Compound; Space group; Case; Method; Electron affinity [eV]
In₂Ag₂Te₃S; C2, no. 5; (110)-oriented surface, terminated by Ag over Te, from the bulk band edges; r²SCAN+rVV10; 4.7
Rh₅Sr₆O₁₅; R32, no. 155; (101̄1)-oriented surface, terminated by 2 O over Sr, from the bulk band edges; DFT (r2SCAN); 4.1